{"formula": "CsPN2", "sg": "Fd-3m", "xc": "DFT (r2SCAN)", "atomic volume [Å^3/atom]": 13.8}
{"formula": "V2SiO5", "sg": "I41/amd", "case": "-3% uniaxial strain along [001]", "xc": "DFT (PBEsol)", "atomic volume [Å^3/atom]": 10.8}